Simulation summary

Formula & Case & Theory & Remark & Segregation energy relative to the film centre, negative if favourable [eV per Nd] \\
\hline
a free-standing (100) film of 6 cation layers cut from polar orthorhombic (Pca21) HfO2 & polar axis c, 1×2 cell, bare, doped with 2 Nd for Hf and 1 O vacancy per 51 Å² cell, dopants in the outermost cation layer & PBEsol on r2SCAN+rVV10 geometries & the same calculation in r2SCAN+rVV10 missed its lab check; the doped film is only metastable; includes a lasting rearrangement of the host; the doped film is only metastable with the dopants in the middle; includes a rearrangement of a face with the dopants in the middle & -1.020 \\